Task: estimate the DFT (PBEsol) result for Ti grain-boundary diffusion in the Σ = 11 (113)[1-10] symmetric tilt GB of FCC Al (remark: the same calculation in r2SCAN missed its lab check; may depend on the cell's width).
Answer: migration barrier of the Ti interstitial or interstitialcy (along [1-10]) 0.61 eV and migration barrier of the Ti interstitial or interstitialcy (along [33-2]) 1.33 eV